Computed values

HSE06 on r2SCAN geometries run on reduced-density amorphous InGaZnO4 (ρ = 5.24 g cm⁻³), O atom (bonded to 2 Ga and 1 Zn; 2.92 Å from the defect) at an O vacancy (charge 0; the missing O was bonded to 2 In and 1 Ga; nearest metals In at 2.4 Å, In at 2.5 Å, Ga at 3.1 Å, Ga at 3.4 Å and In at 3.5 Å) (remark: such values missed their lab check; a learned potential made the glass) finished: ¹⁷O quadrupole coupling C_Q (eQV_zz/h) = 4.69 MHz